Task: estimate the PBEsol result for rock salt Al0.75Sc0.25N with Ca on 2.08% of the cation sites and Si on 2.08% of the cation sites (stress-free, one quasi-random Al34Sc12SiCaN48 cell) (remark: not checked against measurements).
Answer: lattice constant a 4.186 Å

Task: estimate the LDA result for vacancy-compensated Al-doped zinc-blende ZnO (Al on 8.33% and vacancies on 4.17% of cation sites) (unstressed, disorder represented by a single Zn42Al4O48 quasirandom cell).
Answer: lattice constant a 4.471 Å

Task: estimate the HSE06 result for vacancy-compensated Ho-doped Pca2₁ Hf0.5Zr0.5O2, Ho on 18.8% of cation sites and vacancies on 4.69% of O sites (unstressed, disorder represented by a single Hf13Zr13Ho6O61 quasirandom cell) (remark: not checked against measurements; the polar phase is strongly distorted; a more distorted form of the stress-free polar phase is lower).
Answer: lattice constant a 5.248 Å, lattice constant b 5.132 Å and lattice constant c 5.143 Å

Task: estimate the r²SCAN+rVV10 result for GaN, layered hexagonal, buckling suppressed by constraint, Gd dopant on 33.3% of cation sites (in-plane lattice fixed to that of wurtzite (0001) at +2% biaxial strain, one Ga32Gd16N48 special quasirandom structure) (remark: not checked against measurements).
Answer: lattice constant a 3.472 Å and lattice constant c 5.091 Å

Q: What does r²SCAN+rVV10 give for layered hexagonal (held flat) AlN with Li on 8.33% of the cation sites and Hf on 16.7% of the cation sites (stress-free, one quasi-random Al36Hf8Li4N48 cell) (remark: not checked against measurements)?
A: The lattice constant a is 3.391 Å and the lattice constant c is 4.225 Å.

Q: What does r²SCAN+rVV10 give for Al0.67Sc0.33N, layered hexagonal, buckling suppressed by constraint, Y dopant on 16.7% of cation sites (in-plane lattice fixed to that of wurtzite (0001) at -2% biaxial strain, one Al24Sc16Y8N48 special quasirandom structure) (remark: not checked against measurements)?
A: The lattice constant a is 3.336 Å and the lattice constant c is 4.660 Å.

Q: What does r²SCAN give for sphalerite-structure AlN:(Li,V) with 12.5 at.% Li and 12.5 at.% V relative to all cations (unstressed, disorder represented by a single Al36Li6V6N48 quasirandom cell) (remark: not checked against measurements)?
A: The lattice constant a is 4.400 Å.

Q: What does PBEsol give for manganese-doped zinc blende ZnO, 25 at.% on the cation sublattice (unstressed, disorder represented by a single Zn36Mn12O48 quasirandom cell) (remark: not checked against measurements; an electronic state is unsure)?
A: The lattice constant a is 4.583 Å.

Q: What does LDA give for zinc blende AlN with Sr on 4.17% of the cation sites and Ge on 4.17% of the cation sites (stress-free, one quasi-random Al44Sr2Ge2N48 cell) (remark: not checked against measurements)?
A: The lattice constant a is 4.390 Å.

Q: What does PBEsol give for layered hexagonal Al0.75Sc0.25N alloyed with Mg and Ti (8.33% and 8.33% of the cation sublattice, respectively), flat layers imposed (unstressed, disorder represented by a single Al28Sc12Ti4Mg4N48 quasirandom cell) (remark: not checked against measurements)?
A: The lattice constant a is 3.434 Å and the lattice constant c is 4.269 Å.

Task: estimate the r²SCAN result for layered hexagonal AlN alloyed with Be and Si (4.17% and 4.17% of the cation sublattice, respectively), flat layers imposed (unstressed, disorder represented by a single Al44Be2Si2N48 quasirandom cell) (remark: not checked against measurements).
Answer: lattice constant a 3.267 Å and lattice constant c 4.152 Å

Task: estimate the PBEsol result for layered hexagonal Al0.67Sc0.33N alloyed with Ca and Ti (4.17% and 4.17% of the cation sublattice, respectively), flat layers imposed (unstressed, disorder represented by a single Al28Sc16Ti2Ca2N48 quasirandom cell) (remark: not checked against measurements).
Answer: lattice constant a 3.474 Å and lattice constant c 4.290 Å

Q: What does PBEsol give for a (101)-oriented TiO2/HfO2 superlattice in the rutile structure (repeated bilayer of 1 and 3 cation planes, free of stress, Pc, expressed in the ideal rutile basis) (remark: not checked against measurements)?
A: The lattice constant a is 4.778 Å, the lattice constant b is 4.784 Å, the lattice constant c is 3.149 Å, the volume per formula unit is 35.98 Å³ and the largest deviation of a cell angle from 90° is 0.3 degrees.

Q: What does LDA give for wurtzite GaN with Mg on 16.7% of the cation sites and Sn on 16.7% of the cation sites (stress-free, one quasi-random Ga32Mg8Sn8N48 cell) (remark: not checked against measurements)?
A: The lattice constant a is 3.235 Å and the lattice constant c is 5.237 Å.

Q: What does PBEsol give for zinc blende Al0.75Sc0.25N with Be on 8.33% of the cation sites and O on 8.33% of the anion sites (stress-free, one quasi-random Al32Sc12Be4N44O4 cell) (remark: not checked against measurements)?
A: The lattice constant a is 4.463 Å.

Task: estimate the r²SCAN result for layered hexagonal AlN alloyed with Ga and Lu (12.5% and 12.5% of the cation sublattice, respectively), flat layers imposed (unstressed, disorder represented by a single Al36Ga6Lu6N48 quasirandom cell) (remark: not checked against measurements).
Answer: lattice constant a 3.377 Å and lattice constant c 4.302 Å

Q: What does r²SCAN+rVV10 give for rutile TiO2 with 3 B for Ti and 1 interstitial B in 16 formula units (lowest arrangement found, stress-free, space group P1, the ideal rutile cell's axes a ≤ b) (remark: not checked against measurements; the rutile cell can't hold a distortion that may lower it)?
A: The lattice constant a is 4.604 Å, the lattice constant b is 4.669 Å, the lattice constant c is 2.866 Å, the volume per formula unit is 30.80 Å³ and the largest deviation of a cell angle from 90° is 0.3 degrees.

Q: What does r²SCAN+rVV10 give for the zinc-blende phase of Al0.75Sc0.25N in which silicon substitutes for 2.08% of the cations and carbon for 2.08% of the anions (unstressed, disorder represented by a single Al35Sc12SiCN47 quasirandom cell) (remark: not checked against measurements)?
A: The lattice constant a is 4.489 Å.

Task: estimate the LDA result for sphalerite-structure Al0.67Sc0.33N:(Zn,Hf) with 8.33 at.% Zn and 8.33 at.% Hf relative to all cations (unstressed, disorder represented by a single Al24Sc16Hf4Zn4N48 quasirandom cell) (remark: not checked against measurements).
Answer: lattice constant a 4.555 Å

Q: What does r²SCAN+rVV10 give for wurtzite AlN with Sr on 25% of the cation sites and Sn on 25% of the cation sites (stress-free, one quasi-random Al24Sr12Sn12N48 cell) (remark: not checked against measurements)?
A: The lattice constant a is 3.433 Å and the lattice constant c is 5.394 Å.

Q: What does r²SCAN give for layered hexagonal (held flat) AlN with Zn on 8.33% of the cation sites and Hf on 8.33% of the cation sites (clamped to the wurtzite phase's (0001) plane at +1% biaxial strain, one quasi-random Al40Zn4Hf4N48 cell) (remark: not checked against measurements)?
A: The lattice constant a is 3.197 Å and the lattice constant c is 4.484 Å.

Task: estimate the LDA result for a perovskite cell of 8 BaTiO3 units with co-substitution of 1 Ba by Sr and 1 Ti by Hf (1 SQS cell, unstressed, sp. gr. R3m, apc ≤ bpc ≤ cpc) (remark: not checked against measurements).
Answer: lattice constant a 3.964 Å, lattice constant b 3.964 Å, lattice constant c 3.964 Å, volume per formula unit 62.30 Å³, mean bond angle at the anions that join octahedra 174.1 degrees and largest deviation of a cell angle from 90° 0.1 degrees

Q: What does PBEsol give for sphalerite-structure GaN:(Be,Ti) with 12.5 at.% Be and 12.5 at.% Ti relative to all cations (unstressed, disorder represented by a single Ga36Be6Ti6N48 quasirandom cell) (remark: not checked against measurements)?
A: The lattice constant a is 4.446 Å.

Q: What does LDA give for Be/W co-substituted anatase TiO2 with 1 Be and 1 W on the Ti sublattice per 16 f.u. (most favorable arrangement found, P1 symmetry, no external stress, a ≤ b in the ideal anatase frame) (remark: not checked against measurements)?
A: The lattice constant a is 3.738 Å, the lattice constant b is 3.766 Å, the lattice constant c is 9.405 Å, the volume per formula unit is 33.10 Å³ and the largest deviation of a cell angle from 90° is 0.7 degrees.

Q: What does PBEsol give for Pca2₁ HfO2 with Mg on 3.12% and W on 3.12% of the cation sites (unstressed, disorder represented by a single Hf30MgWO64 quasirandom cell) (remark: not checked against measurements)?
A: The lattice constant a is 5.224 Å, the lattice constant b is 5.010 Å and the lattice constant c is 5.038 Å.

Task: estimate the r²SCAN+rVV10 result for Pca2₁ HfO2 with Al on 12.5% and Mo on 6.25% of the cation sites (unstressed, disorder represented by a single Hf26Al4Mo2O64 quasirandom cell) (remark: not checked against measurements).
Answer: lattice constant a 5.257 Å, lattice constant b 4.970 Å and lattice constant c 5.012 Å

Q: What does r²SCAN+rVV10 give for layered hexagonal AlN alloyed with Zn and Ti (16.7% and 16.7% of the cation sublattice, respectively), flat layers imposed (in-plane lattice fixed to that of wurtzite (0001) at 0% biaxial strain, one Al32Zn8Ti8N48 special quasirandom structure) (remark: not checked against measurements)?
A: The lattice constant a is 3.164 Å and the lattice constant c is 4.510 Å.

Q: What does r²SCAN+rVV10 give for zinc blende ZnS (at the equilibrium lattice parameters)?
A: The lattice constant a is 5.369 Å.

Task: estimate the PBEsol result for a perovskite (SrZrO3)_8 cell with La occupying 1 and Li occupying 1 of the Sr positions (lowest-energy configuration found, zero stress, space group Pm, pseudocubic axes with a ≤ b ≤ c) (remark: not checked against measurements).
Answer: lattice constant a 4.069 Å, lattice constant b 4.076 Å, lattice constant c 4.081 Å, volume per formula unit 67.66 Å³, mean bond angle at the anions that join octahedra 152.9 degrees and largest deviation of a cell angle from 90° 0.9 degrees

Task: estimate the r²SCAN result for Hf0.5Zr0.5O2 (Pca2₁) doped with Ti at 12.5% of the cation sublattice ((111)-oriented film at -2% biaxial strain, single Hf14Zr14Ti4O64 special quasirandom structure) (remark: not checked against measurements).
Answer: lattice constant a 5.203 Å, lattice constant b 4.974 Å and lattice constant c 5.019 Å

Q: What does r²SCAN+rVV10 give for a rutile TiO2 supercell (16 formula units) with 1 In substituting for Ti and 1 F for O (most stable ordering identified (Cm), optimized at zero stress, undistorted rutile axes labeled so that a ≤ b) (remark: not checked against measurements)?
A: The lattice constant a is 4.608 Å, the lattice constant b is 4.608 Å, the lattice constant c is 2.972 Å, the volume per formula unit is 31.56 Å³ and the largest deviation of a cell angle from 90° is 0.4 degrees.

Task: estimate the r²SCAN+rVV10 result for Ga-doped layered hexagonal Zn0.67Mg0.33O with charge-compensating cation vacancies (Ga on 4.17%, vacancies on 2.08% of cation sites), layers held flat (unstressed, disorder represented by a single Zn29Mg16Ga2O48 quasirandom cell) (remark: not checked against measurements).
Answer: lattice constant a 3.437 Å and lattice constant c 4.322 Å